crystal; method; remark; result
Al₂O₃ with a Pd₃Ta overlayer; DFT-r2SCAN; a learned potential made the glass; "metal work function after separation from the dielectric 4.469 eV; unrelaxed Wad 1.326 J/m2"
HfSiO₄ with a crystalline Ti₃Ir overlayer; DFT-r2SCAN; a learned potential made the glass; "metal work function after separation from the dielectric 3.781 eV; unrelaxed Wad 3.754 J/m2"
crystalline AlW on amorphous HfO2 with 2 O/nm² between them; DFT-r2SCAN; a learned potential made the glass; "metal work function after separation from the dielectric 4.754 eV; unrelaxed Wad 3.234 J/m2"
crystalline Nb3Zr on amorphous HfSiO4 with 4.5 O/nm² between them; DFT-r2SCAN; a learned potential made the glass; "metal work function after separation from the dielectric 4.151 eV; unrelaxed Wad 1.744 J/m2"
HfO₂ with a crystalline Hf₃TaN₄ overlayer; DFT-r2SCAN; a learned potential made the glass; "metal work function after separation from the dielectric 4.358 eV; unrelaxed Wad 1.027 J/m2"
ZrO₂ with a crystalline Ti₃MoC₄ overlayer, with 4.5 O/nm² at the interface; DFT-r2SCAN; a learned potential made the glass; metal work function after separation from the dielectric 4.947 eV
largely disordered BaPt on amorphous HfSiO4 with 4.5 O/nm² between them; DFT-r2SCAN; a learned potential made the glass; metal work function after separation from the dielectric 2.337 eV
HfSiO₄ with a largely disordered La overlayer; DFT-r2SCAN; a learned potential made the glass; "metal work function after separation from the dielectric 2.706 eV; unrelaxed Wad 2.938 J/m2"
Al₂O₃ with a largely disordered Zr₃Ni overlayer, with 4.5 O/nm² at the interface; DFT-r2SCAN; a learned potential made the glass; metal work function after separation from the dielectric 3.459 eV
HfO₂ with a crystalline MoAlN₂ overlayer, with 2 O/nm² at the interface; DFT-r2SCAN; a learned potential made the glass; "metal work function after separation from the dielectric 4.853 eV; unrelaxed Wad 4.417 J/m2"
ZrO₂ with a crystalline Ti₃Ta overlayer; DFT-r2SCAN; a learned potential made the glass; "metal work function after separation from the dielectric 4.091 eV; unrelaxed Wad 5.347 J/m2"
HfO₂ with a PbPt overlayer; DFT-r2SCAN; a learned potential made the glass; "metal work function after separation from the dielectric 3.836 eV; unrelaxed Wad 0.311 J/m2"
crystalline ScTaC2 on amorphous ZrO2 with 7 O/nm² between them; DFT-r2SCAN; a learned potential made the glass; metal work function after separation from the dielectric 5.221 eV
HfO₂ with a largely disordered CdTc overlayer, with 2 O/nm² at the interface; DFT-r2SCAN; a learned potential made the glass; "metal work function after separation from the dielectric 4.613 eV; unrelaxed Wad 2.040 J/m2"
ZrO₂ with a crystalline Pt₃Ru overlayer, with 4.5 O/nm² at the interface; DFT-r2SCAN; a learned potential made the glass; "metal work function after separation from the dielectric 6.320 eV; unrelaxed Wad 2.134 J/m2"
ZrO₂ with a crystalline Hf₃NbN₄ overlayer, with 7 O/nm² at the interface; DFT-r2SCAN; a learned potential made the glass; metal work function after separation from the dielectric 5.455 eV
HfO₂ with a Pd overlayer; DFT-r2SCAN; a learned potential made the glass; "metal work function after separation from the dielectric 4.924 eV; unrelaxed Wad 1.272 J/m2"
HfO₂ with a crystalline TiAlN₂ overlayer, with 4.5 O/nm² at the interface; DFT-r2SCAN; a learned potential made the glass; metal work function after separation from the dielectric 6.093 eV
ZrO₂ with a MgPt overlayer; DFT-r2SCAN; a learned potential made the glass; "metal work function after separation from the dielectric 3.540 eV; unrelaxed Wad 2.135 J/m2"
Al₂O₃ with a crystalline Ti₃TaN₄ overlayer, with 4.5 O/nm² at the interface; DFT-r2SCAN; a learned potential made the glass; metal work function after separation from the dielectric 5.989 eV
Mo3Zr on amorphous ZrO2; DFT-r2SCAN; a learned potential made the glass; "metal work function after separation from the dielectric 3.729 eV; unrelaxed Wad 3.336 J/m2"
HfO₂ with a largely disordered BeW overlayer, with 2 O/nm² at the interface; DFT-r2SCAN; a learned potential made the glass; "metal work function after separation from the dielectric 4.608 eV; unrelaxed Wad 2.544 J/m2"
crystalline Hf3TaC4 on amorphous HfO2 with 7 O/nm² between them; DFT-r2SCAN; a learned potential made the glass; metal work function after separation from the dielectric 5.085 eV
crystalline NbRu on amorphous ZrO2 with 7 O/nm² between them; DFT-r2SCAN; a learned potential made the glass; "metal work function after separation from the dielectric 4.880 eV; unrelaxed Wad 3.014 J/m2"
Al₂O₃ with a crystalline Nb₃YN₄ overlayer, with 7 O/nm² at the interface; DFT-r2SCAN; a learned potential made the glass; metal work function after separation from the dielectric 3.998 eV
crystalline Hf3ZrN4 on amorphous HfO2 with 7 O/nm² between them; DFT-r2SCAN; a learned potential made the glass; metal work function after separation from the dielectric 5.164 eV
Al₂O₃ with a crystalline HfW overlayer; DFT-r2SCAN; a learned potential made the glass; "metal work function after separation from the dielectric 4.148 eV; unrelaxed Wad 3.620 J/m2"
Al₂O₃ with a largely disordered LuMo overlayer, with 7 O/nm² at the interface; DFT-r2SCAN; a learned potential made the glass; metal work function after separation from the dielectric 3.323 eV
Nb3Ti on amorphous HfSiO4; DFT-r2SCAN; a learned potential made the glass; "metal work function after separation from the dielectric 3.643 eV; unrelaxed Wad 2.372 J/m2"
Al₂O₃ with an AgNi overlayer; DFT-r2SCAN; a learned potential made the glass; "metal work function after separation from the dielectric 4.182 eV; unrelaxed Wad 0.601 J/m2"
Sr3Ti on amorphous HfO2; DFT-r2SCAN; a learned potential made the glass; metal work function after separation from the dielectric 2.685 eV
Al₂O₃ with a crystalline AgTi overlayer, with 4.5 O/nm² at the interface; DFT-r2SCAN; a learned potential made the glass; "metal work function after separation from the dielectric 4.333 eV; unrelaxed Wad 3.265 J/m2"